PET-MAD-S 1.6 (machine-learned potential) gives TaV2Mo3 (I4/mmm) a lowest zone-center optical phonon frequency (negative if imaginary) of 74.70 1/cm.